First-principles data

Compound & System & Functional & Remark & Result \\
\hline
Ga$_2$O$_3$ in the amorphous state & Ga atom (bonded to 5 O; 3.76 Å from the defect) at an O vacancy holding one H (charge -1; as H on metal; the missing O was bonded to 3 Ga; nearest metals Ga at 1.7 Å, Ga at 1.9 Å, Ga at 2.3 Å, Ga at 3.4 Å and Ga at 3.6 Å) & DFT (r2SCAN) & such values missed their lab check; a learned potential made the glass; metals trap two of the electrons, and in HSE06 such forms are almost never as stable as charge +1 & quadrupole coupling C_Q of ⁷¹Ga 19.9 MHz; field-gradient asymmetry η 0.55 \\
amorphous InGaZnO4 (cooled at 3 K/ps) & Ga atom (with a share of the trapped electrons; neighbours O at 1.84, 1.90 and 1.99 Å; nearest metal In at 2.53 Å; 2.38 Å from the defect) at interstitial H (charge -1; as a hydroxyl; nearest metals Ga at 2.4 Å, Ga at 2.4 Å, Zn at 2.5 Å, In at 3.1 Å and In at 3.2 Å) & DFT (r2SCAN) & such values missed their lab check; a learned potential made the glass; metals trap two of the electrons, and in HSE06 such forms are almost never as stable as charge +1; includes a lasting rearrangement of the glass & quadrupole coupling C_Q of ⁷¹Ga -27.9 MHz; field-gradient asymmetry η 0.67 \\
non-crystalline Ga-Zn oxide of metal composition Ga:Zn = 5:1 & Ga atom (bonded to 4 O; 3.76 Å from the defect) at interstitial H (charge -1; as a hydroxyl; nearest metals Ga at 2.5 Å, Ga at 2.6 Å, Ga at 2.6 Å, Ga at 2.7 Å and Ga at 2.8 Å) & LAK on r2SCAN geometries & such values missed their lab check; a learned potential made the glass; metals trap two of the electrons, and in HSE06 such forms are almost never as stable as charge +1 & quadrupole coupling C_Q of ⁷¹Ga -24.7 MHz \\
amorphous InGaZnO_x (In/Ga/Zn molar ratio 2/2/1) & Ga atom (bonded to 4 O at 1.84 to 1.87 Å) (the lower in coupling of 2 such), pristine, quenched model 5 & LAK on r2SCAN geometries & such values missed their lab check; a learned potential made the glass & quadrupole coupling C_Q of ⁷¹Ga -10.1 MHz \\
amorphous InGaZnO_x (In/Ga/Zn molar ratio 1/3/2) & Ga atom (bonded to 4 O; 3.39 Å from the defect) at an O vacancy holding one H (charge -1; as H on metal; the missing O was bonded to 3 Ga; nearest metals Ga at 1.4 Å, In at 2.1 Å, Zn at 2.4 Å, Ga at 3.3 Å and Ga at 3.4 Å) & DFT (r2SCAN) & such values missed their lab check; a learned potential made the glass; metals trap two of the electrons, and in HSE06 such forms are almost never as stable as charge +1 & quadrupole coupling C_Q of ⁷¹Ga 17.6 MHz; field-gradient asymmetry η 0.16 \\
amorphous Ga-Zn oxide (Ga:Zn = 1:1) & Ga atom (bonded to 4 O; 3.49 Å from the defect) at interstitial H (charge -1; as H on metal; nearest metals Zn at 1.6 Å, Zn at 1.9 Å, Ga at 2.2 Å, Ga at 3.0 Å and Ga at 3.1 Å) & LAK on r2SCAN geometries & such values missed their lab check; a learned potential made the glass; usually not the lowest form at this charge & quadrupole coupling C_Q of ⁷¹Ga -10.2 MHz \\
amorphous In-Ga-Zn oxide (In:Ga:Zn = 2:1:1) & Ga atom (bonded to 4 O; 3.65 Å from the defect) at an O vacancy (charge 0; the missing O was bonded to 1 In, 1 Ga and 2 Zn; nearest metals In at 1.5 Å, Ga at 1.8 Å, Zn at 1.8 Å, Zn at 2.8 Å and Ga at 3.7 Å) & DFT (r2SCAN) & such values missed their lab check; a learned potential made the glass & quadrupole coupling C_Q of ⁷¹Ga 14.3 MHz; field-gradient asymmetry η 0.41 \\
amorphous InGaZnO_x (In/Ga/Zn molar ratio 3/1/2) & Ga atom (bonded to 4 O at 1.83 to 1.91 Å), pristine, quenched model 5 & LAK on r2SCAN geometries & such values missed their lab check; a learned potential made the glass & quadrupole coupling C_Q of ⁷¹Ga -13.6 MHz \\